DFT results

| Formula | System | Theory | Remark | Initial-state O 1s core-level shift (CLS) from the mean O binding energy in the defect-free film [eV] | O 1s binding energy shift in the initial-state approximation, relative to the same atom without the defect [eV] |
|---|---|---|---|---|---|
| a-InGaZnO4 cooled at a rate of 3 × 10¹² K/s | O atom (bonded to 3 In and 1 Ga; 2.95 Å from the defect) at an O vacancy (charge 0; the missing O was bonded to 2 In and 1 Zn; nearest metals Zn at 1.6 Å, In at 1.9 Å, In at 1.9 Å, Ga at 3.3 Å and Zn at 3.6 Å) | r2SCAN | not checked against measurements; a learned potential made the glass; with the core hole its sign may differ | 0.34 | 0.04 |